With LAK on r2SCAN geometries, we obtain for an O atom (bonded to 1 Ga and 2 Zn; 3.43 Å from the defect) at an O vacancy (charge 0; the missing O was bonded to 1 Ga and 2 Zn; nearest metals Zn at 1.8 Å, Zn at 2.4 Å, Ga at 3.5 Å, Zn at 3.6 Å and Zn at 3.6 Å) in amorphous InGaZnO4 (remark: such values missed their lab check; a learned potential made the glass; it may ionize in a larger cell; includes a lasting rearrangement of the glass) a C_Q (e²qQ/h) of ¹⁷O of 4.08 MHz.
With transition-state theory on optB88-vdW//r2SCAN+rVV10, we obtain for MoCl5 adsorbed on a full inhibitor layer of butylphosphonic acid (bound by BuPO3H2 + OH* → PC4H10O3* + H2O; 3.4 per nm²), less one molecule per cell, on a-SiO<sub>2</sub> with a surface OH coverage of 4.1 per nm² (1.45 nm² supercell) (remark: not checked against measurements; one patch of a glass that a learned potential made; the slab has a lower form; with estimated vibrations) an activation energy of non-dissociative desorption at 400 °C (Arrhenius) of 1.81 eV, a log10 of the molecular desorption rate constant in s⁻¹ at 250 °C of 0.1, a log10 of the molecular desorption rate constant in s⁻¹ at 400 °C of 4.0 and a log10 of the molecular desorption rate constant in s⁻¹ at 550 °C of 6.5.
With rev-vdW-DF2, we obtain for Ru(C6H6)(chd) adsorbed on Ru(0001) precovered with 7.5 NH per nm² (1.59 nm² cell, chd: 1,3-cyclohexadiene) a longest Ru-C bond length in the adsorbate of 2.29 Å and a longest C-C bond length in the adsorbate of 1.54 Å.
With PBEsol on r2SCAN+rVV10 geometries, we obtain for a freestanding HfO<sub>2</sub> membrane with (-101) faces and 8 cation layers, derived from the monoclinic P21/c polymorph (1 O per face in a 35 Å² surface unit cell, each replaced with 2 Cl) (remark: not checked against measurements) an E<sub>surf</sub> (mean of both faces, relative to the crystal and free HCl and H2O at 0 K) of 0.53 J/m², a total energy referenced to the monoclinic (P21/c) bulk crystal and isolated HCl and H<sub>2</sub>O at T = 0 K of 144.6 meV per cation, an oxygen-to-chlorine substitution energy of the bare film per O replaced by 2 Cl (reactant HCl, byproduct H<sub>2</sub>O, negative if favorable) of -2.081 eV and an absolute electrostatic potential energy difference between the vacuum regions on either side of the slab of 0.00 eV.
With r2SCAN+rVV10, we obtain for the reaction SiHCl(g) → SiHCl* (addition to dangling bonds; the Si atom bridges the two sites) at two neighbouring atoms of a step's edge (bare Si and bare Si) on otherwise H-covered Si(001)-2×1 with unrebonded SB steps (4.73 nm² cell) (remark: this method missed its lab check on barriers; a spin crossing wasn't calculated; no saddle was found) an activation energy from the start of the reaction path of 0.00 eV.